Computed values

DFT-r2SCAN predicts that Ba4PoTe3 (Pm-3m) has a V/N of 44.7 A^3/atom.
N12 predicts that strontium aluminum oxide (Sr3AlO) (Pm-3m) has a DOS within ~0.4 eV of E_F of 0.676 states/eV per atom.
DFT-HSE06 gives FeOPdTe (P4/nmm) (uniaxially strained by -0.5% along [110]) (remark: doubtful: it relaxed to a cell whose proportions differ from the given one's by over 8%) a magnetic moment of 1.12 μ_B/atom.
r2SCANh predicts that ordered Ga0.5Al0.5N (P-4m2) (+1.6% equibiaxial strain in (001), other strain components zero) has a calculated bandgap energy of 3.75 eV.
DFT-HSE06 gives the Rh-Ag-Cu compound RhAgCu2 (Pmm2) a calculated bandgap energy of 0.00 eV.
DFT-PBEsol predicts that PRhSe (P2_13) (at 10 GPa) has a frequency of the lowest Γ-point optical mode (negative values denote imaginary frequencies) of 146.7 cm-1.
DFT-r2SCAN gives Li6YLuAs4 (C2/m) (remark: without LO-TO splitting) a highest optical phonon frequency at Γ of 469 cm-1.
AM05 predicts that HgPb3Se2Te2 (P3m1) has a formation energy of -0.26 eV per atom.